RhAuBi6 (R-3, rhombohedral) was studied in r2SCAN+rVV10, where its gold electric field gradient (Vzz) equals 11.1 ×10²¹ V/m², its Au quadrupolar asymmetry parameter ηQ equals 0.00, its absolute value of the nuclear quadrupole coupling constant of gold equals 147 MHz and its highest Au NQR frequency equals 73.6 MHz.
Within r2SCAN+rVV10, Rb2OsCl6 (I4/mmm, tetragonal) is found to have an osmium electric field gradient (Vzz) of 35.0 ×10²¹ V/m² and an Os quadrupolar asymmetry parameter ηQ of 0.00.
Within r2SCAN, Sc4PtAu3 (Pmm2, orthorhombic) is found to have a platinum electric field gradient (Vzz) of -14.1 ×10²¹ V/m² and a Pt quadrupolar asymmetry parameter ηQ of 0.88.
Y5IrTe4 (I4/mmm) was studied in r2SCAN+rVV10, where its iridium electric field gradient (Vzz) equals 65.5 ×10²¹ V/m², its Ir quadrupolar asymmetry parameter ηQ equals 0.00, its absolute value of the nuclear quadrupole coupling constant of iridium equals 1292 MHz and its highest Ir NQR frequency equals 646 MHz.
Within r2SCAN, SrIrGe3 (I4mm) is found to have an iridium electric field gradient (Vzz) of -1.30 ×10²¹ V/m² and an Ir quadrupolar asymmetry parameter ηQ of 0.00.
AuAs2 (Pnnm) was studied in r2SCAN, where its gold electric field gradient (Vzz) equals -5.68 ×10²¹ V/m², its Au quadrupolar asymmetry parameter ηQ equals 0.54, its absolute value of the nuclear quadrupole coupling constant of gold equals 75.1 MHz and its highest Au NQR frequency equals 39.4 MHz.
HgIn2ICl (C2/m) was studied in r2SCAN+rVV10, where its mercury electric field gradient (Vzz) equals 8.77 ×10²¹ V/m², its Hg quadrupolar asymmetry parameter ηQ equals 0.12, its absolute value of the nuclear quadrupole coupling constant of mercury equals 82.1 MHz and its highest Hg NQR frequency equals 41.1 MHz.
Sc2AuZn (Pmmn, orthorhombic) was studied in r2SCAN, where its gold electric field gradient (Vzz) equals 10.1 ×10²¹ V/m² and its Au quadrupolar asymmetry parameter ηQ equals 0.46.
AgAuTa2S4 (P-3m1, trigonal) was studied in r2SCAN, where its gold electric field gradient (Vzz) equals -38.9 ×10²¹ V/m², its Au quadrupolar asymmetry parameter ηQ equals 0.00, its absolute value of the nuclear quadrupole coupling constant of gold equals 515 MHz and its highest Au NQR frequency equals 258 MHz.
Within r2SCAN+rVV10, mercury(II) iodide nitrate (Hg(NO3)I) (Pnma, orthorhombic) is found to have a mercury electric field gradient (Vzz) of -35.3 ×10²¹ V/m², a Hg quadrupolar asymmetry parameter ηQ of 0.50, an absolute value of the nuclear quadrupole coupling constant of mercury of 330 MHz, a highest Hg NQR frequency of 172 MHz, a nitrogen electric field gradient (Vzz) of 0.22 ×10²¹ V/m² and a N quadrupolar asymmetry parameter ηQ of 0.27.
Within r2SCAN, SrPt2Al2 (I4/mmm, tetragonal) is found to have a platinum electric field gradient (Vzz) of -13.2 ×10²¹ V/m² and a Pt quadrupolar asymmetry parameter ηQ of 0.00.
Within r2SCAN, Ba4Pt3Au (Pmm2, orthorhombic) is found to have a gold electric field gradient (Vzz) of 19.9 ×10²¹ V/m², an Au quadrupolar asymmetry parameter ηQ of 0.39, an absolute value of the nuclear quadrupole coupling constant of gold of 263 MHz and a highest Au NQR frequency of 135 MHz.
Cu4AuZn (P6/mmm, hexagonal) was studied in r2SCAN, where its gold electric field gradient (Vzz) equals -7.97 ×10²¹ V/m² and its Au quadrupolar asymmetry parameter ηQ equals 0.00.
Within r2SCAN, SrPdPtGe2 (I-4m2) is found to have a platinum electric field gradient (Vzz) of 1.77 ×10²¹ V/m² and a Pt quadrupolar asymmetry parameter ηQ of 0.00.
Within r2SCAN, MgIr2Ge (P4/mmm, tetragonal) is found to have an iridium electric field gradient (Vzz) of 14.1 ×10²¹ V/m² and an Ir quadrupolar asymmetry parameter ηQ of 0.71.
Within r2SCAN, YPdPt4Al2 (I4/mmm, tetragonal) is found to have a platinum electric field gradient (Vzz) of 8.23 ×10²¹ V/m² and a Pt quadrupolar asymmetry parameter ηQ of 0.82.